- MgNi2P2 [I4/mmm, no. 139], iron on the nickel site, 1 in every 10 substituted: r2SCAN mean density of states in a window of roughly ±0.4 eV centred on E_F 0.443 states/eV per atom